{"compound": "free-standing monolayer WSe2 (2H) under 2% biaxial tension", "method": "r²SCAN+rVV10", "remark": "such values missed their lab check", "valence band maximum vs. vacuum [eV]": -5.44}
{"compound": "amorphous HfO2 with 6.7 F per nm²", "method": "HSE06//r²SCAN+rVV10", "remark": "one small patch, and a learned potential made the glass; the surface is metastable, as it has a lower form; a thin slab's edges, which may be those of its other face", "VBM vs. vacuum [eV]": -7.78, "energy of the bottom of the conduction band, with the vacuum level as zero [eV]": -2.33}
{"compound": "hydroxylated monoclinic ZrO2(001), with 7.5 bridging OH per nm²", "method": "HSE06//r²SCAN+rVV10", "remark": "a thin slab's edges, which may be those of its other face", "VBM vs. vacuum [eV]": -7.85, "energy of the bottom of the conduction band, with the vacuum level as zero [eV]": -2.32}
{"compound": "bare GaN(10-10)", "method": "r²SCAN+rVV10", "remark": "a thin slab's edges, which may be those of its other face", "valence band maximum relative to the vacuum level [eV]": -5.87, "conduction band minimum relative to the vacuum level [eV]": -3.90}